Simulation summary

At the transition-state theory on ωB97M-V//PBE0-D3(BJ) with Lindemann falloff level, the gas-phase reaction Al(iPr-amd)(CH3)2 → Al(CH3CH(CH2)NC(CH3)NCH(CH3)CH3)(CH3) + CH4 (iPr-amd: N,N'-diisopropylacetamidinate) (remark: this method missed its lab check on main-group rates) shows a log10 k(T, p) in s⁻¹ for T = 300 °C, p = 100 Pa, bath gas N₂ of -13.7.
At the ωB97M-V//ωB97X-D3(BJ) level, the gas-phase dissociative ionization e⁻ + ZnCl(NiPr2) → ZnCl⁺ + NiPr2 + 2 e⁻ (remark: not checked against measurements) shows a thermochemical threshold at 0 K of 11.90 eV.
According to unimolecular rate theory on ωB97M-V//PBE0-D3(BJ), gaseous Mo(C6H6)(CO)3 (p = 10 Pa, p(N₂) = 100 Pa) (remark: this method missed its lab check on main-group rates) has a log₁₀ k_uni,tot (s⁻¹), upper bound for one-step decomposition at T = 100 °C of -9.9, a log₁₀ k_uni,tot (s⁻¹), upper bound for one-step decomposition at T = 200 °C of -3.9, a log₁₀ k_uni,tot (s⁻¹), upper bound for one-step decomposition at T = 300 °C of 0.0, a log₁₀ k_uni,tot (s⁻¹), upper bound for one-step decomposition at T = 400 °C of 2.7 and a lower bound on the temperature at which the total one-step unimolecular decomposition rate reaches 0.01 s⁻¹ of 245 °C.
At the optB88-vdW//r²SCAN+rVV10 level, an inhibitor layer of 1-octanethiol (bound by OctSH → C8H17S* + ½ H2) on bare (100) face of TiN (A = 1.78 nm² per cell) (remark: r2SCAN+rVV10 missed its lab check on layers' densities and losses; the layer may not be full) shows a saturation coverage θ_sat (filled until no sites remain or further molecules gain over 1.0 eV less than the first) of 5.6 molecules per nm².
At the PBEsol on rescaled r²SCAN geometries level, a free-standing (001) slab, 0.64 nm thick, of titanium disilicide (Fddd, no. 70) (3-atomic-layer slab, current in the [100] direction at 300 K, axes chosen so that a < b < c) (remark: not checked against measurements) shows a G_ball/W (ΔEF = -0.2 eV) of 4.84 G₀/nm, a G_ball/W (ΔEF = -0.1 eV) of 5.08 G₀/nm, a G_ball/W (ΔEF = +0.1 eV) of 5.53 G₀/nm and a G_ball/W (ΔEF = +0.2 eV) of 5.62 G₀/nm.
According to r2SCAN, Ti at the Rh(111)/α-Al₂O₃(0001) coincidence interface with Al-terminated α-Al₂O₃ (area per solute 0.75 nm², supercell with 3:1 surface cells, rotation angle 30°, in-plane strains in Al₂O₃ of -2.2% and -2.2%) (remark: not checked against measurements; an idealized interface, with no sites tried inside the Al2O3; the cell's two interfaces act on each other across the thin layer; the host has moments that may be an artifact) has an impurity segregation energy from substitutional solution in bulk rhodium, energetically most favourable site (negative if bound) of -0.39 eV.
According to r2SCAN, an O atom (bonded to 1 In, 1 Ga and 1 Zn; 3.77 Å from the defect) at interstitial H (charge +1; as a hydroxyl; nearest metals In at 2.6 Å, In at 2.7 Å, In at 2.8 Å, Ga at 2.8 Å and In at 2.9 Å) in amorphous In-Ga-Zn-O (In:Ga:Zn = 3:1:2) (remark: not checked against measurements; a learned potential made the glass; without the cell's charged background, about 0.2 eV higher per unit of positive charge; with the core hole its sign may differ) has an initial-state O 1s core-level binding energy shift relative to the O average in the defect-free film of -0.14 eV and an initial-state contribution to the O 1s binding energy shift, referenced to the same atom with no defect present of 0.20 eV.
At the LAK + Boltzmann transport with a constant mean free path level, PbNbS₂ (P6₃/mmc, no. 194) (r2SCAN lattice parameters and atomic positions) (remark: not checked against measurements) shows a [ρ(B) − ρ(0)]/ρ(0) (orbital, B ⊥ J, mean of three axes, Bλ = 100 T nm) of 1.1 %, a [ρ(B) − ρ(0)]/ρ(0) (orbital, B ⊥ J, mean of three axes, Bλ = 1000 T nm) of 18 %, a longitudinal orbital MR (three-axis average, field × mean free path = 100 T nm) of 0.53 % and a longitudinal orbital MR (three-axis average, field × mean free path = 1000 T nm) of 4.9 %.
At the rev-vdW-DF2 level, the reaction NH3* + I* → NH2* + HI* on Si-terminated ZrSi2(021) (axes c < a < b) (remark: this method missed its lab check) shows a reaction barrier referenced to the separately adsorbed reactants of 1.41 eV.
At the B3LYP-D4/C-PCM level, the second transition state in the aqueous cleavage of the Si-C bond of Si(OH)3-CH2NH2 (a cluster model of a low-k film, as made or after a plasma) by F⁻ (3 further explicit waters, etchant at 1 mol/L, associative path; at this point: Si-C breaks and H transfer) shows a length of the Si–C bond to the leaving group of 2.815 Å and an imaginary frequency magnitude of 223 cm⁻¹.
At the HSE06 ΔSCF on r²SCAN+rVV10 geometries level, an O atom (in HO2; bonded to O, and to Zn of the surface; accepting an H bond from O) of reacted H2O2 (split into HO2 (on Zn) and H (on O)) on bare amorphous InGaZnO4 (coverage 0.86 per nm²) (remark: not checked against measurements; one small patch, and a learned potential made the glass; other products may be lower; less sure, as electrons probably drifted into a level that the hole pulls down) shows an O 1s binding energy shift relative to the O atom bonded to H and O in gas-phase H₂O₂ of -2.55 eV.
According to RPBE//r²SCAN+rVV10, the etch step (*Si)2(*SiCl)Si• + NF3(g) → (*Si)2(*SiCl)SiF + NF2(g) (the dangling bond taking F from NF3) on (2×1) Si(100) with one chlorine atom chemisorbed on each atom of the surface dimers (simulation cell of 1.18 nm²) (remark: not checked against measurements) has a ΔE_ads prior to reaction (< 0 when bound) of 0.09 eV, an overall reaction energy (isolated reactants to isolated products) of -2.94 eV, an E(adsorbed products) − E(separated reactants) of -2.89 eV and a desorption energy E_des of the volatile product of -0.05 eV.